First-principles data

compound, space group, functional, energy offset between the first and second valence bands [eV]
KSbS2, C2/c, r2SCAN+rVV10, 0.55
Na2DyMoO8P, No. 73, r2SCAN meta-GGA, 0.00
K3PbMg2Cl9, P-3m1, r2SCAN+rVV10, 0.31
KBiO3, Pn-3, r2SCAN meta-GGA, 0.00
AlAg3S3, No. 14, r2SCAN meta-GGA, 0.20
HfK2Cl8, No. 12, r2SCAN+rVV10, 0.03
Nb2P4O15, P-1, r2SCAN meta-GGA, 0.00
MgCaK2P2, No. 72, r2SCAN+rVV10, 0.13
C5H4O2N2, P21, r2SCAN+rVV10, 0.27
BiYO4, No. 13, r2SCAN meta-GGA, 0.19
RbGeI3, Pnma, r2SCAN+rVV10, 0.00
IrScLiSb, No. 216, r2SCAN meta-GGA, 0.24